Simulation summary

Q: What does r2SCAN with HSE06 band edges give for C on Si's site in orthorhombic Ca2Si in Pnma (in the growth that favours it most)?
A: The charge-state +2 formation energy (E_F at the VB maximum) is 1.74 eV, the charge-state +1 formation energy (E_F at the VB maximum) is 1.76 eV and the charge-state 0 formation energy (E_F at the VB maximum) is 1.70 eV.

Task: estimate the r2SCAN with HSE06 band edges result for interstitial H in Cu2CdGeSe4 in Pmn21 (in the growth that favours it most).
Answer: charge-state +1 formation energy (E_F at the VB maximum) 1.08 eV and charge-state -1 formation energy (E_F at the VB maximum) 2.64 eV

Q: What does r2SCAN+rVV10 with HSE06 band edges give for an O atom occupying a P lattice site in ordered Ca3SbAs0.5P0.5 in P21/c (in the growth that favours it most) (remark: further charges may be stable)?
A: The charge-state +1 formation energy (E_F at the VB maximum) is 0.67 eV and the charge-state -1 formation energy (E_F at the VB maximum) is 4.41 eV.

Q: What does r2SCAN with HSE06 band edges give for a Mg atom occupying a La lattice site in perovskite LaScO3 (in the growth that favours it most)?
A: The charge-state +1 formation energy (E_F at the VB maximum) is 2.32 eV, the charge-state 0 formation energy (E_F at the VB maximum) is 2.67 eV and the charge-state -1 formation energy (E_F at the VB maximum) is 3.43 eV.